Calculated properties

Q: What does LAK on r²SCAN geometries give for a Zn atom (bonded to 5 O; to 6 O without the defect; 2.72 Å from the defect) at an O vacancy with one H 2.6 Å away (charge -1; as H on metal; the missing O was bonded to 2 In and 2 Zn; the metals nearest to the vacant site are In at 1.6 Å, In at 1.9 Å, Zn at 2.6 Å, Zn at 2.7 Å and Zn at 2.9 Å) in amorphous In-Ga-Zn oxide (In:Ga:Zn = 5:1:6) (remark: such values missed their lab check; a learned potential made the glass; it may ionize in a larger cell; metals trap two of the electrons, and in HSE06 such forms are almost never as stable as charge +1)?
A: The ⁶⁷Zn NMR quadrupolar coupling parameter C_Q is -23.9 MHz.

Q: What does HSE06 on r²SCAN geometries give for a Zn atom (bonded to 4 O; to 5 O without the defect; 3.35 Å from the defect) at interstitial H (charge -1; as a hydroxyl; nearest metals Zn at 2.5 Å, Zn at 2.7 Å, In at 2.8 Å, Zn at 2.8 Å and In at 3.1 Å) in amorphous InZnO_x (In/Zn = 1/2) (remark: such values missed their lab check; a learned potential made the glass; it may ionize in a larger cell; metals trap two of the electrons, and in HSE06 such forms are almost never as stable as charge +1; includes a lasting rearrangement of the glass)?
A: The ⁶⁷Zn NMR quadrupolar coupling parameter C_Q is 25.0 MHz.

Q: What does LAK on r²SCAN geometries give for a Zn atom (bonded to 4 O; 2.34 Å from the defect) at an O vacancy holding one H (charge -1; as H on metal; the missing O was bonded to 1 In, 1 Ga and 2 Zn; nearest metals Zn at 1.5 Å, Ga at 1.7 Å, Zn at 2.0 Å, In at 2.6 Å and Ga at 3.5 Å) in amorphous In-Ga-Zn oxide (In:Ga:Zn = 1:3:6) (remark: such values missed their lab check; a learned potential made the glass; metals trap two of the electrons, and in HSE06 such forms are almost never as stable as charge +1)?
A: The ⁶⁷Zn NMR quadrupolar coupling parameter C_Q is -22.2 MHz.

Task: estimate the r2SCAN meta-GGA result for a Zn atom (neighbours O at 1.91, 1.94, 2.16 and 2.26 Å; nearest metal Zn at 2.87 Å; 1.75 Å from the defect) at an O vacancy (charge +2; the missing O was bonded to 3 In and 1 Zn; nearest metals Zn at 1.8 Å, In at 2.5 Å, In at 2.7 Å, In at 2.7 Å and Zn at 3.0 Å) in amorphous InZnO_x (In/Zn = 1/1) (remark: such values missed their lab check; a learned potential made the glass; includes a lasting rearrangement of the glass).
Answer: ⁶⁷Zn NMR quadrupolar coupling parameter C_Q 43.9 MHz and asymmetry parameter η of the electric field gradient tensor 0.77